Zr4TlC3 in R-3m
functional: r2SCAN
bulk modulus: 159 GPa

Ba₄SnO₆ in R3̄c, rhombohedral
functional: r2SCAN
volume: 18.1 Å³/atom

zircon-type ScVO₄, temperature: 300, mass of: Sc, mass: 209.0
functional: Boltzmann equation in r²SCAN, with Sc's mass set to 209
share of the lattice thermal conductivity that is tunnelling between modes at 300 K by the Boltzmann equation in r2SCAN, with one element's mass changed: 17.42 %
share of the heat-carrying phonons' scattering that is by four-phonon collisions at 300 K by the Boltzmann equation in r2SCAN, with one element's mass changed: 14.7 %
free path beyond which half of the heat is carried at 300 K by the Boltzmann equation in r2SCAN, with one element's mass changed: 3.3 nm
lattice thermal conductivity along a at 300 K by the Boltzmann equation in r2SCAN, with one element's mass changed: 2.59 W/(m K)
lattice thermal conductivity along b at 300 K by the Boltzmann equation in r2SCAN, with one element's mass changed: 2.59 W/(m K)
lattice thermal conductivity along c at 300 K by the Boltzmann equation in r2SCAN, with one element's mass changed: 2.89 W/(m K)

BaZrN2 in P4/nmm
functional: HSE06, with r²SCAN's spin-orbit correction
calculated band gap in the photodiode: 2.02 eV

zinc-blende GaAs in F4̄3m, cubic
functional: DD-RSH-CAM with spin-orbit coupling
calculated excess of the least direct gap over the band gap by DD-RSH-CAM: 0.00 eV

Mg₄CuIn in C2/c, monoclinic, (0 1 0) surface plane
functional: r2SCAN
surface energy: 0.61 J/m2

ScGaO₃ in C2/m, monoclinic
functional: HSE06
calculated least direct gap: 5.33 eV
calculated band gap with spin-orbit coupling: 5.33 eV

CaPdZn in Pnma, orthorhombic, (1 0 1) surface plane
functional: r2SCAN
work function: 2.84 eV